DFT results

At the HSEsol level, Hg2Li10S7 (No. 42) shows a computed E_g of 3.6 eV.
At the r2SCAN+rVV10 level, GeMoS4Ti (No. 2) shows a computed E_g of 0.2 eV.